Computed values

RuB3 [No. 187]
functional: DFT (r2SCAN)
bulk modulus K: 298 GPa

Mg6Pt5H7 [No. 12], (40-1) surface plane
functional: DFT (r2SCAN)
surface energy γ: 0.81 J/m²

Cd2ZnBe7Te10 [No. 115]
functional: hybrid DFT (HSE06)
theoretical bandgap energy: 2.30 eV

BaLa2GeSe2 [P-3m1], (01-12) surface
functional: DFT (r2SCAN)
surface energy γ: 0.50 J/m²